Simulation summary

[ωB97M-V//ωB97X-D3(BJ)] electron attachment to an isolated Co(CO)2(NO)(NH3) molecule with dissociation into neutral Co(CO)2(NH3) and the NO⁻ anion (remark: not checked against measurements; spin-contaminated): thermochemical threshold energy at 0 K = 1.67 eV
[r2SCAN] polar orthorhombic (Pca21) Hf0.5Zr0.5O2 with Si on 3.12% of the cation sites, stress-free, one quasi-random Zr16Hf15SiO64 cell, uniform polarization reversal through the tetragonal structure (remark: not checked against measurements): switching barrier = 24.7 meV per formula unit, energy of the reversed state relative to the start, with the dopants left in place = -0.7 meV per formula unit, spontaneous polarization (half the charge switched along c) = 47.9 μC/cm²
[transition-state theory on r2SCAN+rVV10] single Au adatom at a close-packed step of Cu(100) (remark: this method missed its lab check on barriers): rate per path of descending the step by a hop (25 °C) = 0.032 s⁻¹, rate per path of descending the step by a hop (100 °C) = 19 s⁻¹, rate per path of descending the step by a hop (250 °C) = 28000 s⁻¹, rate per path of descending the step by a hop (400 °C) = 1.6e+06 s⁻¹
[rev-vdW-DF2] the reaction H2* → 2 H* on Rh(211) (remark: this method missed its lab check; it probably has a faster way to split): activation barrier from the adsorbed reactant = 0.01 eV, energy of the transition state relative to the gas-phase reactant = -0.58 eV
[PBEsol on rescaled r2SCAN geometries] cubic titanium mononitride (Fm-3m), substrate-free layer, 1.2 nm thick, parallel to the (110) plane, 8 monolayers (remark: not checked against measurements): excess energy over the bulk crystal (0 K) = 0.294 eV/atom, excess energy per nominal surface area (0 K) = 3.01 J/m²
[HISS] m-hafnium dioxide, arsenic incorporated on the oxygen sublattice, 3-fold Hf-coordinated O site, mean distance 2.08 Å, total magnetic moment 1 μB for q = +2 and 0 μB for q = +1, metastable configuration for q = +1 (remark: it has rearranged away from the named sites; one charge is never the lowest (negative U); such values missed their lab check): emission width at 0 K (electron capture at charge +2) = 0.52 eV
[r2SCAN] H at the symmetric Σ9 (114)[1-10] tilt GB in Mo (bcc), GB solute coverage = 1.19 atoms nm⁻² (remark: this method missed its lab check): segregation energy from its most stable site in bulk Mo (negative if bound) (most stable site) = -0.89 eV
[rev-vdW-DF2 with spin-orbit coupling] antiparallel ZrSe2 homobilayer with the stacking sequence AbC AcB, 8 GPa out-of-plane compression, bottom-to-top site notation, anions capitalized (remark: not checked against measurements): valence band maximum relative to the vacuum above (at Γ) = -5.525 eV, share of the valence band maximum on layer 1 from the bottom = 58 %, share of the valence band maximum on layer 2 from the bottom = 42 %, conduction band minimum relative to the vacuum above (at M) = -5.282 eV, share of the conduction band minimum on layer 1 from the bottom = 32 %, share of the conduction band minimum on layer 2 from the bottom = 68 %